First-principles data

crystal  symmetry  system  functional  nearest-neighbor Ru-Al distance (charge state +2) [Å]  nearest-neighbor Ru-Al distance (charge state +1) [Å]  nearest-neighbor Ru-Al distance (charge state 0) [Å]
cubic Al8SbAs7  F-43m  Ru in an interstitial position, alloy with ordered site occupancies  DD-RSH-CAM  2.60  2.57  2.53